r2SCAN run on Cd1 Cs2 S2 (Ibam), substitutional Ga impurity at the Cd site (GaCd), 1/6 substitution finished: substitutional energy = 1.16 eV
PBEsol run on Al1 La6 Sb2, (10-10) thin film, roughly 7 angstroms thick, using the ordered phase's crystallographic axes finished: WF = 2.80 eV
PBEsol run on BeZn2Se2Te (P3m1), (11-20) surface, 9.9 Å film finished: electron affinity (EA) = 3.61 eV
r2SCAN run on NaAcPb2S4 (I4/mmm), (100) surface, 11.8 Å film finished: electron affinity (EA) = 2.51 eV
HSE06 run on Cd1 Mg2 S2 Se1(100) surface (Cmc21), thickness t = 18.5 Å finished: average nearest-neighbor distance ⟨dNN⟩ = 2.457 Å, geometric slab thickness excluding atomic radii = 16.93 Å, smallest interatomic separation = 2.355 Å
LDA run on I1 Si2 Te2 (P-1), nanosheet, 4 monolayers finished: calculated E_gap = 1.27 eV
SG4 run on S2 Si1 Te3 Y6 (C2/m), neutral Si-on-Te antisite (SiTe) (site 2 of 2), supercell of 36 atoms finished: electronic density of states near the Fermi level (within about 0.4 eV) = 0.365 states/eV per atom
PBEsol run on Al1 Ir1 Mg1 Zr1(110) surface (F-43m), thickness t = 9.0 Å finished: surface energy σ = 1.69 J m-2
SG4 run on Co9 Nb2 W1 (P4/mmm), substitutional Ta impurity at the Nb site (TaNb), 1/8 substitution (remark: doubtful: it includes the strain energy of another functional's geometry) finished: substitutional energy = -0.25 eV
HSE06 run on Cl1 K2 N2(010) surface (C2/m), thickness t = 12.6 Å finished: electronic density of states near the Fermi level (within about 0.2 eV) = 0.360 states/eV per atom
r²SCAN+D3(BJ) run on Nb4 O9 Sr2 Ta1 (P4/mmm) finished: electronic density of states near the Fermi level (within about 0.4 eV) = 0.183 states/eV per atom
HSE06 run on Mg1 Pb3 S3 Se1 (P1), neutral Mg vacancy (VMg), supercell of 32 atoms finished: calculated largest gap near EF = 1.389 eV, calculated electronic gap between occupied and empty levels = 0.000 eV
optB88-vdW run on Mo6 Ta1 Ti2(010) surface (C2/m), thickness t = 13.2 Å (remark: doubtful: it includes the strain energy of another functional's geometry) finished: surface energy σ = 2.81 J m-2
PBEsol run on Al3 As2 In1 P2 (P3m1), neutral Al-on-In antisite (AlIn), vs. pure elements, 72 atoms/cell finished: E_f = -0.79 eV
PBEsol run on Li2 O4 Pb1 Rb2 (C2/m) (remark: without LO-TO splitting) finished: highest-frequency Γ mode without LO–TO splitting = 576 1/cm
LDA run on In3As2Sb (Cmc21), (110) surface, 4.3 Å film finished: ionisation energy = 5.24 eV